Computed values

formula & symmetry & case & theory & remark & average electron effective mass [m_0] & experiment \\
\hline
tetragonal LiAlO$_{2}$ & P4$_{1}$2$_{1}$2 & -1.6% (001) biaxial strain & r²SCAN & - & 0.49 & - \\
trigonal MgZnO$_{2}$ & P3m1 & biaxially strained by +2% in the (0001) plane, cell otherwise fixed & LDA & - & 0.27 & - \\
ordered Ba0.5Sr0.5HfO3 & Pmm2 & - & r²SCAN & - & 0.49 & - \\
monoclinic Pb$_{3}$ZrTi$_{2}$O$_{9}$ & Pm & ε_[010] = -1.5%, uniaxial & PBEsol & doubtful & 1.03 & - \\
Cs3AuSe & P63/mmc & - & PBEsol & - & 0.56 & - \\
double perovskite LiSr2ReO6 & Fm-3m & +3% uniaxial strain along [111] & r2SCAN+SOC & - & 1.04 & - \\
monoclinic InScAl$_{2}$Se$_{6}$ & Cm & - & LDA & - & 0.56 & - \\
beta-cristobalite SiO$_{2}$ & Fd$\bar{3}$m & at 3 gigapascals & MS2 & - & 0.60 & SiO2 (amorphous): electron mass 0.5 m_e (film, tunnelling effective mass, thermally grown thin oxide, Fowler-Nordheim tunnelling) \\
monoclinic Sn$_{3}$GeO$_{8}$ & P2 & - & PBEsol & - & 0.18 & - \\
monoclinic InGa$_{2}$AlAs$_{4}$ & Pm & - & LDA & - & 0.04 & - \\
orthorhombic InGaAlAs$_{3}$ & Pmm2 & ε_[001] = +0.75%, uniaxial & PBEsol & - & 0.04 & - \\
tetragonal BaSrZr$_{2}$O$_{6}$ & P4/mmm & -1.5% (001) biaxial strain & LDA & - & 0.46 & - \\
HfSi2O6 & C2/c & - & PBEsol & doubtful & 1.10 & - \\
rock-salt AgBr & - & -1% (111) biaxial strain & GFN1-xTB (tight binding) & - & 0.60 & unstrained AgBr (Fm-3m): electron mass 0.29 m_e (weighted average over directions) \\
rhombohedral SnGeSeTe & R3m & - & rVV10 & - & 0.26 & - \\
monoclinic Sc$_{2}$AlN$_{3}$ & C2/m & - & LDA & - & 0.27 & - \\
AlBP2 & Pm & - & PBE & - & 0.38 & - \\
LiNiO6Br & P312 & - & revPBE & - & 1.74 & - \\
rhombohedral KLi$_{6}$BiO$_{6}$ & R$\bar{3}$m & ε_[1$\bar{1}$00] = +1.5%, uniaxial & PBE+D4 & - & 0.49 & - \\
trigonal Ga$_{4}$Al$_{4}$P$_{7}$As & P3m1 & ε_[0001] = +0.5%, uniaxial & GLLB-SC & - & 0.33 & - \\
MgSnS2 & - & sheet, +2% uniaxial strain along a shortest lattice vector & r²SCAN & doubtful & 0.48 & - \\
rhombohedral Sc$_{2}$In$_{2}$GaN$_{5}$ & R3m & ε_[0001] = +2%, uniaxial & r²SCAN & - & 0.40 & - \\
tetragonal Sc$_{2}$AsPO$_{8}$ & I$\bar{4}$m2 & +1.5% (001) biaxial strain & mBJ & doubtful: the k-points may have missed a band edge, or a crossing of bands & 1.05 & - \\
monoclinic Cd$_{2}$Bi$_{2}$S$_{4}$IBr & Cm & +1.2% (001) biaxial strain & r²SCAN & - & 0.35 & - \\
orthorhombic La$_{4}$N$_{2}$Te$_{3}$ & Pnnm & - & vdW-DF-cx & - & 0.64 & - \\
tetragonal La$_{2}$ScGaO$_{6}$ & P4/mmm & - & PBE & - & 0.67 & - \\
tetragonal GeSi$_{4}$C$_{5}$ & I$\bar{4}$m2 & ε_[110] = +2.4%, uniaxial & LDA & doubtful & 0.29 & - \\
rhombohedral CaCdF$_{4}$ & R$\bar{3}$m & biaxially strained by +2.25% in the (10$\bar{1}$0) plane, cell otherwise fixed & GLLB-SC & - & 0.73 & - \\
triclinic Li$_{4}$TeO$_{5}$ & P$\bar{1}$ & -3% (010) biaxial strain & PBEsol & - & 0.68 & - \\
monoclinic InGa$_{5}$Al$_{2}$N$_{8}$ & Cm & - & PBE+D4 & - & 0.18 & - \\
Sc2In3AlN6 & Amm2 & +3% uniaxial strain along [010] & revTPSS & - & 0.17 & - \\
TaNbO5 & Pmm2 & -1% uniaxial strain along [001] & PBE & - & 0.65 & - \\